Computed values

α-cristobalite SiO2(101) with 4.9 Si-H per nm², etch step (*O)3SiH + HF(g) + HF(g) → (*O)3SiF + HF(g) + H2(g) (HF replacing H, with a second HF as the proton's relay), 1.63 nm² cell / HSE06-D3(BJ)//r2SCAN+rVV10 / theoretical pre-reaction bandgap of the thin slab with surface states 8.43 eV / energy of the highest occupied state of the initial slab, referenced to vacuum -8.94 eV / slab conduction band minimum (CBM) including surface states, relative to vacuum, before reaction -0.51 eV / theoretical E_g of the thin slab at the TS, surface states included 7.93 eV / theoretical gap between the highest occupied and lowest unoccupied levels of the thin slab, surface states included, after the step and loss of any gaseous product 8.49 eV / E_HOMO − E_vac of the slab (after the step, any gaseous product desorbed) -9.12 eV
Ge(100)(2×1) with two F atoms per dimer (one on each Ge), etch step F2(g) → F (on a further Ge and a further Ge) + F (on the site's neighbour Ge), with the surface's Ge-Ge parted (the first reaction of F2 near the Ge-Ge dimer bond of (*Ge)2(*GeF)GeF), 1.28 nm² cell / HSE06-D3(BJ)//r2SCAN+rVV10 (remark: its k-points omit Γ, so the gap may be too wide) / theoretical pre-reaction bandgap of the thin slab with surface states 1.74 eV / energy of the highest occupied state of the initial slab, referenced to vacuum -7.59 eV / slab conduction band minimum (CBM) including surface states, relative to vacuum, before reaction -5.85 eV / theoretical E_gap (thin slab, incl. surface states, products adsorbed) 1.49 eV